Computed values

When the (101) surface of Sc5Pd4Pt5ZnSn4 (space group I-4) is calculated with r²SCAN, the surface energy per unit area is 1.35 J/m2.

We ran r²SCAN on a (100) slab of Ba3SnGe3Se (space group Pnma, #62) (remark: perhaps lowered by a distortion) and found that its surface energy per unit area is 0.51 J/m2.

When the (60-1) surface of Na2Tl5Ag3Mg2Hg2S14 (space group C2/m) is calculated with r²SCAN (remark: perhaps lowered by a distortion), the surface energy per unit area is 0.26 J/m2.

We ran r²SCAN on a (110) slab of Li7CuHf4O12 (space group P2, #3) and found that its surface energy per unit area is 0.96 J/m2.

We ran r2SCAN+rVV10 on a (21-30) slab of K2Ag (space group P6_3/mmc, #194) and found that its surface energy per unit area is 0.06 J/m2.

When a (103) slab of Ac4Ti3O12 (space group I4/mmm, #139) is calculated with r²SCAN, the surface energy per unit area is 1.14 J/m2.

We ran r²SCAN on a (01-15) slab of LuPa3N4 (space group R-3m, #166) and found that its surface energy per unit area is 1.84 J/m2.

We ran r²SCAN on a (001) slab of TaMo2Te4 (space group P-1, #2) and found that its surface energy per unit area is 0.33 J/m2.

When a (110) slab of Ta4PtZn2 (space group Cmmm, #65) is calculated with r²SCAN, the surface energy per unit area is 2.51 J/m2.

When a (100) slab of Hf2Pt2SnGe (space group P-4m2, #115) is calculated with r2SCAN+rVV10 (remark: may be polar), the surface energy per unit area is 2.27 J/m2.

When a (100) slab of spinel-type Li2MoO4 is calculated with r2SCAN+U+rVV10, the surface energy per unit area is 0.65 J/m2.

We ran r2SCAN+rVV10 on the (001) surface of LaCo2B2 (space group I4/mmm) (no spin) and found that its surface energy per unit area is 1.84 J/m2.